V2IBr3 in Pc; HSE; computed band gap: 3.40 eV